Computed values

[PBE+U] Mg23Eu6B (space group Fm-3m): heat of formation = -0.02 eV/atom
[r²SCAN] MgCdZnO3 (space group P21): heat of formation = -1.91 eV/atom
[LDA] ZnSnO2 (space group P4mm): heat of formation = -1.50 eV/atom
[PET-OMAD-S+D3(BJ) (machine-learned potential)] Sb4S3Se3 (space group P2/m): heat of formation = -0.30 eV/atom